Crystal	Space group	Case	Theory	Remark	Result
amorphous Ga2O3	-	Ga atom (bonded to 3 O; to 4 O without the defect; 2.30 Å from the defect) at an O vacancy holding two H (charge +2; as one H on metal and a hydroxyl; the missing O was bonded to 3 Ga; nearest metals Ga at 1.8 Å, Ga at 1.8 Å, Ga at 2.3 Å, Ga at 2.9 Å and Ga at 3.3 Å)	HSE06 on r2SCAN geometries	such values missed their lab check; a learned potential made the glass	quadrupole coupling C_Q of ⁷¹Ga 60.1 MHz
amorphous In-Ga-Zn oxide (In:Ga:Zn = 1:1:4)	-	Zn atom (bonded to 4 O; to 5 O without the defect; 1.98 Å from the defect) at an O vacancy (charge +2; the missing O was bonded to 1 Ga and 3 Zn; nearest metals Ga at 1.8 Å, Zn at 2.0 Å, Zn at 2.3 Å, Zn at 2.5 Å and Ga at 2.9 Å)	r²SCAN	such values missed their lab check; a learned potential made the glass	quadrupole coupling C_Q of ⁶⁷Zn -28.6 MHz; field-gradient asymmetry η 0.32
hafnium oxide HfO₂	P4₂/nmc, no. 137	interstitial chromium atom	DD-RSH-CAM	this charge state isn't settled	distance from the Cr atom to its nearest neighbour, O (charge -2) 2.03 Å
gaseous V(tBu)Cl3⁺	-	triplet, rearranged, cation of: (tert-butyl)trichlorovanadium	ωB97X-D3(BJ)	-	shortest V-Cl distance 2.126 Å
clean (111) surface of rhodium	-	band of the antisymmetric Rh-N stretch of N bonded to two C and two Rh (mixed with the skeletal bend at N bonded to two C and two Rh; one mode per cell) at the reacting site before the step NMe2* + H* → HNMe2 (earlier: HNMe2 dissociates at a bond to H), cell area 1.0 nm²	r2SCAN+rVV10	-	mean length of the stretching bonds 2.078 Å; Cartesian force constant between the bond's two atoms (along the bond) 6.2 eV/Å²; share of the named motion in the band 39 %
CH₃CC adsorbed on Al/Cu-terminated θ-CuAl₂(101)	-	-	rev-vdW-DF2	-	shortest bond from adsorbate C to surface Al 2.02 Å; longest C-C bond length within the adsorbate 1.51 Å; C-H bond length within the adsorbate 1.10 Å
a-In–Ga–Zn–O with cation ratio In:Ga:Zn = 5:1:6	-	Ga atom (bonded to 4 O; 3.29 Å from the defect) at an O vacancy holding one H (charge +1; as H on metal; the missing O was bonded to 2 In and 2 Zn; nearest metals Zn at 2.0 Å, In at 2.1 Å, In at 2.1 Å, Ga at 3.7 Å and Ga at 3.7 Å)	LAK on r2SCAN geometries	such values missed their lab check; a learned potential made the glass; includes a lasting rearrangement of the glass	quadrupole coupling C_Q of ⁷¹Ga -12.4 MHz
iridium silicide IrSi	Pnma, no. 62	iridium vacancy migration, self-diffusion, lattice parameters ordered b < a < c	r²SCAN	-	relaxation volume (in the lowest state) -3.9 Å³; relaxation volume (at the transition state) 1.5 Å³
titanium boride TiB₂	P6/mmm, no. 191	solute Zn atoms, chemical-potential range limited by precipitation of the pure elements or by vacancies forming spontaneously, without other compounds as competing phases	r²SCAN	this method missed its lab check; may not be converged with the cell's size; this route is in doubt	equilibrium activation energy of diffusion by Ti vacancies, from its most stable site (Ti-rich) 12.99 eV; equilibrium activation energy of diffusion by Ti vacancies, from its most stable site (B-rich) 6.99 eV
pyridine adsorbed on Si(111), with one F on each top Si atom	-	associative (non-dissociative) adsorption at 0.87 nm⁻²	HSE06-D3//r2SCAN+rVV10	not checked against measurements; an idealized termination	adsorption energy (negative if bound) -0.38 eV
monoclinic ZrO₂	P2₁/c, no. 14	arsenic at the oxygen position, 3-coordinate O site, mean O–Zr bond length 2.09 Å, spin-only moments 0 μB (charge +3) and 1 μB (charge +2), charge +3 in a higher-lying local minimum	DD-r2SCAN	it has rearranged away from the named sites; one charge is never the lowest (negative U); the host also self-traps holes; such values missed their lab check	emission width at 0 K (hole capture at charge +2) 0.41 eV
hydroxylated α-Al₂O₃(0001) (15.3 bridging OH/nm²)	-	surface O atom (bonded to 2 Al, and to Si of the adsorbate; accepting an H bond from O; 0.1 Å above the adsorbate-free surface's top heavy atom; one of 2 alike) beside the adsorbed product of the step O-H* + O-Si(OEt)3* → (O)2Si(OEt)2* + EtOH (earlier: Si(OEt)4 binds at O-H and loses OEt as EtOH), θ = 0.73 nm⁻²	r2SCAN on r2SCAN+rVV10 geometries	the product may have lower forms	Bader charge of O (ground state) -1.64 e; Bader charge of O (with the core hole, counting its charge) -0.93 e
amorphous InGaO_x (In/Ga = 1/2)	-	O atom (neighbours Ga at 1.83 Å (which has 4 O), Ga at 1.89 Å (4 O), In at 2.16 Å (4 O)), quenched structure 4, no defects	HSE06 ΔSCF on r2SCAN geometries	not checked against measurements; a learned potential made the glass	core-level O 1s binding-energy shift (relative to its element's mean in the defect-free film) 0.78 eV
BH₃(a) → BH₂(a) + H(a) on the Ir(111) surface with a preadsorbed boron density of 21.3 atoms/nm²	-	surface cell area 1.03 nm²	rev-vdW-DF2	the surface itself rearranges; the layer rearranges into a higher form than its reference, and a lower one may exist; the search may have missed a lower arrangement of the layer	B-H distance in the transition state (breaking bond) 1.63 Å; magnitude of the transition state's imaginary frequency (rigid slab) 679 cm-1; net Bader charge on the adsorbate in the transition state -0.28 e; zero-point correction to the forward barrier -0.08 eV
the aqueous cleavage of the Si-Si bond of SiH(SiH3)(OH)-SiH3 (a cluster model of silicon) by water (helped by NH3)	-	3 further explicit waters, etchant at 1 mol/L, associative path	LC-ωPBE-D3(BJ)/SMD//B3LYP-D4	this method missed its lab check	Gibbs energy of the reactant complex relative to the separated reactants (25 °C) 17.0 kJ/mol; Gibbs energy of the first transition state relative to the separated reactants (Si-O forms and H transfer, 25 °C) 43.0 kJ/mol; Gibbs energy of the first intermediate relative to the separated reactants (adduct, 25 °C) 38.5 kJ/mol; Gibbs energy of the second transition state relative to the separated reactants (Si-Si breaks, 25 °C) 66.2 kJ/mol; Gibbs energy of the second intermediate relative to the separated reactants (with the bond broken and a new group on the center, 25 °C) 47.8 kJ/mol; Gibbs energy of the third transition state relative to the separated reactants (H transfer, 25 °C) 48.7 kJ/mol
α-cristobalite SiO₂(101) surface with 4.9 single silanol groups per nm²	-	band of the Si-O stretch of OH bonded to Hf and Si (one mode per cell) at the reacting site before the step O-HfCl3* + H2O → O-HfCl2(OH)* + HCl (earlier: HfCl4 binds at O-H and loses Cl as HCl), cell area 1.6 nm²	GGA-PBEsol	such values missed their lab check in r2SCAN+rVV10; less sure, as it couples to atoms that were held	harmonic wavenumber 807 cm-1
vanadium carbide VC	Fm3̄m, no. 225	F at a vacancy trap on the C sublattice, F with 6 V and 12 C neighbors, including C vacancy formation, chemical potentials from gaseous F₂ for F and the pure element for C	PBEsol on rescaled r2SCAN geometries	not checked against measurements; run without spin, though r2SCAN would give the crystal moments	solution energy (without zero-point energy) -2.84 eV; solution energy (with zero-point energy from r2SCAN) -2.82 eV
substrate-free HfO₂ film with a thickness of 6 cation layers, cut parallel to the (010) plane of the polar Pca21 crystal	-	polar axis c, 2×1 cell, bare, doped with 2 Gd for Hf and 1 O vacancy per 53 Å² cell, dopants in the outermost cation layer at the face with the higher vacuum level before doping	r2SCAN+rVV10	not checked against measurements	solution energy (taking up bixbyite Gd2O3 and giving off monoclinic HfO2) -0.289 eV per Gd; change on doping in the vacuum-level step (face with the higher vacuum level before doping minus face with the lower vacuum level before doping) -1.89 eV
bare (110) surface of NiAl	-	ordered monolayer of the carboxylic acid C7H6O2 (R-COOH → RCOO* + ½ H2, R = phenyl), molecular coverage 3.46 nm⁻², 2 per periodic cell	optB88-vdW on rev-vdW-DF2 geometries	this kind of calculation missed its lab check; such changes were mostly too negative; noisy by about 0.05 eV	change in work function on coating -1.85 eV
Zn(C₂H₅)Cl* → Zn(C₂H₅)* + Cl* on Co(0001)	-	-	harmonic transition-state theory on r2SCAN+rVV10//rev-vdW-DF2	the same calculation in rev-vdW-DF2 missed its lab check on barriers; no saddle, as the path falls straight to the products; a reactant or product has no intact minimum	log10 of the backward rate constant in s⁻¹ (300 °C, per site at unit coverages) 2.9
the transition state of the gas-phase oxidative addition Ru(CO)4 + H2S → RuH(SH)(CO)4	-	singlet path	ωB97X-D3(BJ)	-	S-H distance (breaking bond) 1.59 Å; S-H Mayer bond order (breaking bond) 0.49; Ru-S distance (forming bond) 2.52 Å; Ru-S Mayer bond order (forming bond) 0.62; Ru-H distance (forming bond) 1.75 Å; Ru-H Mayer bond order (forming bond) 0.46
In substituted at the Ta position in non-crystalline TaC	-	average over sites	PBEsol on r2SCAN geometries	not checked against measurements; a learned potential made the glass; some hops differ from the host atom's; sites were chosen for an easy hop of the host's atom	binding energy to a neighbouring Ta vacancy (positive if they attract) 0.70 eV
amorphous Si₃₆F₈O₆₈ representing fluorosilicate glass (SiOF) with 7 at.% F	-	one HCl molecule, at one cell's bottleneck, in a ring of 10 Si and 10 O atoms, centred 1.74 Å from the nearest atom of the undisturbed glass, closest contact H to O 1.82 Å	rev-vdW-DF2 on r2SCAN+rVV10 geometries	not checked against measurements; the glass is a bond-switching model	barrier to permeation (highest point of the easiest path through the glass, relative to the free gas) 1.11 eV; barrier to diffusion (highest point of the easiest path through the glass, relative to the lowest site) 1.47 eV
titanium silicide TiSi₂	Fddd, no. 70	randomly distributed substitutional Ir on Ti sites, 2.9 defects per 100 lattice sites, i.e. 9% of the Ti sublattice	GGA-PBEsol	-	root-mean-square displacement of the atoms from their lattice sites 0.04 Å; largest principal strain against the perfect crystal at equal volume (in any cell, uncertain by up to 2 points) 0.5 %
reaction Al(C2H5)(Cp)* → Al(C2H5)* + (Cp)* on Al-terminated Ni2Al3(10-11)	-	-	r2SCAN+rVV10//rev-vdW-DF2	the same calculation in rev-vdW-DF2 missed its lab check; an adsorbate's ring lies on the surface, and has nearly left its metal; the saddle has no imaginary mode on a rigid slab	activation barrier from the adsorbed reactant 0.06 eV
In₂O₃ (amorphous)	-	H atom (neighbours In at 1.80 Å (which has 5 O); nearest O at 2.62 and 2.85 Å) at an O vacancy holding one H (charge +1; as H on metal; the missing O was bonded to 4 In; nearest metals In at 2.0 Å, In at 2.4 Å, In at 2.5 Å, In at 2.6 Å and In at 3.4 Å)	LAK on r2SCAN geometries	such values missed their lab check, which had only other elements; a learned potential made the glass	quadrupole coupling C_Q of ²H 0.053 MHz; field-gradient asymmetry η 0.09
Sb substituted at the Ta position in non-crystalline Ta₄N	-	average over sites	r²SCAN	not checked against measurements; a learned potential made the glass; some hops differ from the host atom's; only 2 sites gave a value; sites were chosen for an easy hop of the host's atom	binding energy to a neighbouring Ta vacancy (positive if they attract) 0.28 eV
SiC	F4̄3m, no. 216	tensile loading in the [210] direction, uniaxial stress state	RPBE	not checked against measurements	engineering tensile strain at the peak stress 27.5 %
amorphous InZnO_x (In/Zn = 1/3)	-	Zn atom (bonded to 4 O; 3.71 Å from the defect) at an O vacancy holding one H (charge +1; as H on metal; the missing O was bonded to 1 In and 3 Zn; nearest metals Zn at 1.8 Å, In at 2.1 Å, Zn at 2.5 Å, Zn at 2.6 Å and Zn at 2.9 Å)	r²SCAN	such values missed their lab check; a learned potential made the glass	quadrupole coupling C_Q of ⁶⁷Zn 17.5 MHz; field-gradient asymmetry η 0.78
dmap adsorbed on Ni-terminated δ-Ni2Si(100) (axes b < a < c) precovered with 15.3 Si per nm²	-	1.05 nm² cell, dmap: 1-dimethylamino-2-propoxide	r2SCAN+rVV10//rev-vdW-DF2	the same calculation in rev-vdW-DF2 missed its lab check on clean surfaces	formation energy (against CH4(g), H2O(g), NH3(g) and H2(g)) 3.03 eV; change in adsorption energy from the clean surface (positive if weaker) 0.14 eV
one-layer AgGaP₂S₆ sheet adopting the CuInP₂S₆ structure	-	initialized with a polar distortion and relaxed	GGA-PBEsol	not checked against measurements; it has no polar well	lattice constant 6.006 Å; thickness between its outer atomic planes 3.26 Å; electrostatic potential step (vacuum above minus below) 0.000 V
ZrSiO4	I41/amd	interstitial Co	HSE	a lower state may be missing; a charge may not be stable; the carriers may be the host's own; this method missed its lab check	lowest stable charge -3 e